Computed values

tetradymite Bi$_2$Te$_2$S, Te$_{Bi}$
functional: HSE06
remark: further charges may be stable
ε(0/+1) − E$_v$: 0.78 eV
E$_c$ − ε(0/+1): 0.00 eV